Simulation summary

When the ScN (001)/Ir (111) interface is calculated with r²SCAN+rVV10 (remark: this method failed its lab check), the work of separation is 2.33 J/m², the work of adhesion (at most twice the metal's surface energy) is 2.33 J/m² and the contact angle is 102 degrees. When β-Al₀.₂₅In₀.₂₅Ga₁.₅O₃/β-Al₀.₅In₀.₅GaO₃ grown on β-Al₀.₂₅In₀.₂₅Ga₁.₅O₃(010) is calculated with a dielectric-dependent hybrid+SOC, the electron barrier from the first layer into the second is -0.071 eV, the calculated first layer's gap is 4.944 eV and the calculated second layer's gap is 4.694 eV.